DFT results

GGA-PBE gives Y2Ta2O9 (C2/m) (remark: doubtful: it includes the strain energy of another functional's geometry) a ΔEf of -2.8 eV/atom.
GGA-PBEsol predicts that Ca2BiTaO6 (P21/c) has a unit cell dimension a of 8.719 Å, a length of lattice vector b of 5.431 Å, a c of 5.813 Å, a D_calc of 6.830 g/cm3, an average nearest-neighbor distance ⟨dNN⟩ of 2.101 Å and a β angle of the conventional unit cell of 90.56 deg.
SevenNet-l3i5 (machine-learned potential) gives zinc-blende SiGe (F-43m) a bulk modulus of 79 GPa.
GGA-PBEsol gives Ce3TiO8 (C2/m) (remark: doubtful) a harmonic average of the effective mass of holes over crystal directions of 2.394 m_0.
TPSS predicts that a sheet of Hf2TiS6 (+1.5% biaxial strain in its plane) has a calculated lowest direct bandgap of 0.766 eV.
r²SCAN predicts that KCrS2 (R-3m) has a magnetic moment per atom of 0.8 μB per atom.
PET-MAD-S 1.6 (machine-learned potential) predicts that InBeAs (P63/mmc) has a lowest optical phonon frequency at Γ (imaginary shown as negative) of -28.84 cm-1.
GGA-PBE gives CoNiSi4 (I41/amd) (+0.8% [110] uniaxial strain) a density of states N(E) averaged over approximately EF ± 0.4 eV of 0.203 states/eV per atom, an E(ε) − E(0) of 0.548 meV per atom and a longitudinal stress in uniaxial tension (+) or compression (−) of 1.748 GPa.
GGA-PBEsol predicts that TiNbRu4PtAl3 (Amm2) has a D_calc of 9.665 g/cm3, an average nearest-neighbor distance ⟨dNN⟩ of 2.554 Å, a unit cell dimension a of 3.110 Å, a length of lattice vector b of 4.280 Å, a c of 21.19 Å and a mean distance d_avg of the 14 nearest atoms from the Pt site of 2.835 Å.
revPBE predicts that TaAl (P4/mmm) (+2% uniaxial strain along [001]) has a lowest optical phonon frequency at Γ (imaginary shown as negative) of 200.6 cm-1.
PBE+D3(BJ) gives massicot (lead(II) oxide) (+6.75% shear, axes [001] and [100]) an effective mass of electrons of 0.32 m_0.
PET-MAD-S 1.6+D3(BJ) (machine-learned potential) predicts that HfGeS3Se (P3m1) has a ΔEf of -1.0 eV/atom.
rSCAN predicts that InGa4AlN6 (P3m1) has a calculated band gap Eg of 1.3 eV.
revTPSS gives Li2TaNbO6 (R-3) a calculated band gap Eg of 2.9 eV.
TPSS gives CuCoPtNi (Pmmm) (remark: doubtful) a Fermi velocity averaged over the Fermi surface of 3.095 10⁵ m/s.
optB88-vdW gives an atomically thin sheet of vanadium diselenide (VSe2) (uniaxial strain εxx = +0.5%, x ∥ shortest lattice vector) (remark: not the ground state; doubtful) a magnetic moment per atom of 0.1 μB per atom.